{"formula": "Ta6SnPb", "sg": "Pm-3", "xc": "revPBE", "remark": "doubtful: it includes the strain energy of another functional's geometry", "mixing energy relative to Ta3Sn and Ta3Pb in the Pm-3n structure [meV atom⁻¹]": 0.366}